Calculations on BiSnAu (space group No. 166) with PET-OMat-S (machine-learned potential) (remark: doubtful: it includes the strain energy of another functional's geometry) yield an E_form of 0.02 eV atom⁻¹.
With DFT (PBEsol), we obtain for Sn2AgAuCu (space group No. 156) an E_form of 0.06 eV atom⁻¹.
Calculations on LaAg3Sb2 (space group P-3m1) with vdW-DF2 yield an E_form of -0.32 eV atom⁻¹.
With rMS-RPBEl, we obtain for Al5N3PAs (space group No. 160) (remark: doubtful: it includes the strain energy of another functional's geometry) an E_form of -0.62 eV atom⁻¹.